When InB₃P₄ (space group Cm, no. 8) is calculated with MACE-MPA-0 (machine-learned potential), the cell volume per atom is 14.5 A^3/atom.
We ran vdW-DF3-opt1 on MnAl5 (space group P-62m) (+0.5% biaxial strain in the (0001) plane) and found that its energy difference ΔE with respect to the unstrained lattice is 0.605 meV/atom and its average in-plane stress (tensile positive) is 1.320 GPa.
When ZnNb₃ (space group Pm-3m, no. 221) is calculated with DFT-HSE06, the calculated energy band gap is 0.00 eV.
When Sr₂GeO₄ (space group I4/mmm, no. 139) is calculated with DFT-r2SCAN, the a-axis lattice constant is 3.840 Å, the c lattice constant is 12.38 Å, the theoretical density is 5.674 g/cc, the mean distance to the closest neighbouring atom is 2.078 Å, the d_min(Ge–first shell) is 1.902 Å and the longest Ge–neighbour distance in the first coordination sphere is 1.920 Å.
We ran DFT-PBEsol on K2Li4BiAs (space group Pmm2) and found that its E_form is -0.53 eV/atom.
We ran r²SCAN-L on Zn₂AgSc (space group Fm-3m, no. 225) and found that its average DOS within approximately ±0.2 eV of the Fermi level is 0.384 states/eV per atom and its average band velocity magnitude at EF is 5.856 10⁵ m/s.
When Au₂RuOs₃Sc₆ (space group I4mm, no. 107) is calculated with DFT-PBEsol, the E_form is -0.60 eV/atom.
We ran PET-OMat-S (machine-learned potential) on MoWTaP₃ (space group R3, no. 146) and found that its lowest q = 0 optical phonon frequency ν_opt (minus sign if imaginary) is 145.7 cm⁻¹.
When Cs4H4TeS3 (space group Cm) is calculated with DFT-r2SCAN (remark: doubtful), the hole effective mass mh* harmonically averaged over directions is 1.695 m_0.
When Mg₂CaAsP (space group P3m1, no. 156) (superlattice with 1/1 periodicity) is calculated with DFT-PBEsol, the calculated energy band gap is 1.21 eV.
When Sc₃S₂ (space group R-3m, no. 166) (sheared by +6.75% between the [11-20] and [0001] axes) is calculated with DFT-HSE06, the lowest q = 0 optical phonon frequency ν_opt (minus sign if imaginary) is 117.1 cm⁻¹.
We ran optB88-vdW on Zr3Cu4Ga2 (space group P-62m) and found that its average DOS within approximately ±0.2 eV of the Fermi level is 0.586 states/eV per atom.
When SnCu₄ (space group I4/m, no. 87) is calculated with DFT-HSE06, the lowest q = 0 optical phonon frequency ν_opt (minus sign if imaginary) is 91.97 cm⁻¹.
We ran DFT-PBEsol on Al₂RuZr (space group Cmcm, no. 63) and found that its E_form is -0.51 eV/atom.
We ran PET-OMat-S (machine-learned potential) on CuLa₂ (space group I4/mcm, no. 140) (remark: without LO-TO splitting) and found that its highest optical phonon frequency at Γ is 119 cm⁻¹.
We ran MACE-MPA-0 (machine-learned potential) on Ag₅YAs (space group P4/mmm, no. 123) (remark: without LO-TO splitting) and found that its highest optical phonon frequency at Γ is 135 cm⁻¹.
We ran MACE-MPA-0 (machine-learned potential) on LiIrSe2 (space group R-3m) and found that its lowest q = 0 optical phonon frequency ν_opt (minus sign if imaginary) is 121.7 cm⁻¹.
When Y2AuAg3 (space group P4mm) is calculated with DFT-r2SCAN, the average DOS within approximately ±0.2 eV of the Fermi level is 0.367 states/eV per atom.
When AgLi₃Pd₂Y₆ (space group I4mm, no. 107) is calculated with SCAN (remark: doubtful: it includes the strain energy of another functional's geometry), the excess enthalpy over a mechanical mixture of P4/mmm Y₃PdAg₂ and P4/mmm Y₃PdLi₂ is -18.50 meV/atom.
When ZnBaSiGe₂ (space group I4mm, no. 107) is calculated with DFT-HSE06, the average DOS within approximately ±0.2 eV of the Fermi level is 0.249 states/eV per atom.
When CuRhW₂ (space group I4/mmm, no. 139) is calculated with DFT-r2SCAN, the ρλ perpendicular to the c-axis is 6.273 10⁻¹⁶ Ω m² and the c-axis resistivity scaling figure of merit (ρ0λ) is 11.44 10⁻¹⁶ Ω m².
We ran AM05 on SnSi5C6 (space group P3m1) (-1.6% biaxial strain in the (0001) plane) and found that its calculated minimum direct band gap is 2.311 eV.
We ran DFT-PBEsol on MnPbF6 (space group P-1) (on the lattice of MnSnF6) and found that its calculated energy band gap is 2.14 eV.
When NiBa (space group P6₃/mmc, no. 194) is calculated with DFT-r2SCAN, the lowest q = 0 optical phonon frequency ν_opt (minus sign if imaginary) is 41.45 cm⁻¹.